Simulation summary

With HSE06 on r²SCAN geometries, we obtain for an O atom (bonded to 2 Ga and 2 Zn; to 2 Ga and 1 Zn without the defect; 3.19 Å from the defect) at an O vacancy (charge 0; the missing O was bonded to 1 In and 2 Ga; nearest metals Ga at 1.6 Å, In at 1.7 Å, Ga at 2.5 Å, Zn at 3.0 Å and Ga at 3.5 Å) in a-InGaZnO$_{4}$ at a low density of 5.53 g/cm³ (remark: such values missed their lab check; a learned potential made the glass) a C_Q(¹⁷O) of 3.95 MHz.